Calculated properties

According to r2SCAN meta-GGA, a (110)-oriented Au8V surface [I4/mmm, No. 139] (6.2 Å film) (remark: not the ground state; doubtful) has a spin polarization near the Fermi level of -2.93 %.

At the HSE06 hybrid DFT level, a (11-20)-oriented ZrLaSbO6 surface [P312, No. 149] (5.4 Å film) shows a conduction band minimum below the vacuum level of 3.22 eV.

According to WC, the S_N defect (site 1 of 4) in Zr7HfN8 [P-6m2, No. 187] (12.5% S) has a DOS near EF (about ±0.4 eV) of 0.327 states/eV per atom.

At the r2SCAN+rVV10 level, Zn2HgSe3 [Cc, No. 9] shows a hole conductivity effective mass (directional harmonic mean) of 0.180 mₑ.